DFT results

Ge2Bi2SeTe4 (Cm, #8) was studied in r2SCAN, where its volumetric mass density equals 6.501 g/cm3, its avg. NN distance rNN equals 2.800 Å, its unit-cell parameter a equals 13.72 Å, its b lattice parameter equals 6.053 Å, its c equals 9.684 Å and its lattice parameter β (conventional cell) equals 133.0 °.

Cd3Mg4S4Se3 (R3m, #160) was studied in PBEsol, where its volumetric mass density equals 3.799 g/cm3, its avg. NN distance rNN equals 2.494 Å, its unit-cell parameter a equals 4.136 Å, its c equals 70.78 Å and its average Mg-site bond length (4 nearest neighbors) equals 2.509 Å.

Cr6GaPb (Pm-3) was studied in PBE, where its volumetric mass density equals 9.088 g/cm3, its avg. NN distance rNN equals 2.239 Å, its unit-cell parameter a equals 4.756 Å and its first-shell ⟨d⟩ at the Cr site equals 2.098 Å.

TaZrCN (P4/mmm) was studied in PBEsol, where its volumetric mass density equals 10.90 g/cm3, its avg. NN distance rNN equals 2.240 Å, its unit-cell parameter a equals 3.168 Å, its c equals 4.529 Å and its average Zr-site bond length (6 nearest neighbors) equals 2.248 Å.